First-principles data

[PBEsol] Pt6CoSi (P4/mmm), at 1.5 GPa: atomic volume = 14.2 A^3/atom
[PBE] Mo1 Os1 Ta2 (Fm3̄m, No. 225): calculated density = 16.40 g cm⁻³, nearest-neighbor distance averaged over all atoms = 2.772 Å, a = 6.403 Å, average distance from the Mo site to its 8 nearest neighbors = 2.772 Å